DFT results

Compound & Space group & System & Theory & Remark & Result \\
\hline
TiCr2S6 & C2/m & - & rVV10 & - & min. S–1NN distance 2.363 angstrom; maximum first-shell bond length around sulfur 2.438 angstrom \\
CaF6LuNa & P3, trigonal & - & r²SCAN & - & electron band mass 0.55 m₀ \\
CeCs2I6 & P-3m1, trigonal & - & GGA-PBEsol & - & C33 17.56 GPa; C44 1.77 GPa; VRH Poisson's ratio 0.336; longitudinal wave speed c_L in a polycrystal 1.811 km/s; aggregate shear-wave velocity V_S 0.901 km/s; Θ_D (elastic) 84.93 K \\
Al2Ti & Pmmn, orthorhombic & -0.75% biaxial strain in the (001) plane & r²SCAN & - & N(E) within ~0.2 eV of E_F 0.644 states/eV per atom; E_strain 1.280 meV/atom; mean in-plane normal stress in the tension-positive convention -1.508 GPa \\
Ge2SSe & P4/mmm, tetragonal & - & PET-OMAD-S (machine-learned potential) & - & formation energy from the elements -0.2 eV/atom \\
Al6NiPtTi4 & Imm2, orthorhombic & - & r²SCAN & - & formation energy from the elements -0.6 eV/atom \\
HfSnTaTe6 & P3m1, trigonal & - & MVS & - & N(E) within ~0.2 eV of E_F 0.315 states/eV per atom \\
PdFeCo6 & Cmmm & - & GGA-PBEsol & - & lowest ω_opt(Γ) (< 0 if imaginary) 92.64 cm^-1 \\
Al3CeIn5Pd2 & Cm, monoclinic & +3% biaxial strain in the (100) plane, other dimensions held & GGA-PBEsol & - & N(E) within ~0.4 eV of E_F 0.940 states/eV per atom; spin polarization P close to the Fermi level 55.58 %; maximum local spin moment 0.935 Bohr magnetons; E_strain 21.04 meV/atom; mean in-plane normal stress in the tension-positive convention 4.971 GPa \\
LaMn2NSi & Cmcm, orthorhombic & - & r²SCAN & doubtful: the gap is so narrow that the bands may be crossed or inverted & calculated min. direct gap 0.225 eV \\
NaRuS2 & P-3m1, trigonal & - & LDA & - & N(E) within ~0.2 eV of E_F 0.970 states/eV per atom; average v_F 2.129 10⁵ m/s; G_H 31.68 GPa; Hill-averaged Young's modulus 83.70 GPa; C11 135.8 GPa; C12 82.46 GPa \\
BiKNaRb & P63mc, hexagonal & - & LDA & - & V/N 38 A^3/atom \\
Hf2VS4Se2 & Cm & - & r2SCAN+D3(BJ) & - & N(E) within ~0.2 eV of E_F 0.308 states/eV per atom; spin polarization P close to the Fermi level 76.79 %; maximum local spin moment 1.269 Bohr magnetons \\
CsInSe3 & Cc & on the lattice of CsAlSe3 & r²SCAN & - & calculated energy band gap 1.9 eV \\
HgAl2Po4 & I-4 & +2% biaxial strain in the (001) plane & HSE & - & V/N 36 A^3/atom \\
Heusler AlCo2Ti & Fm-3m, cubic & - & LAK & doubtful & calculated energy band gap 0.0 eV \\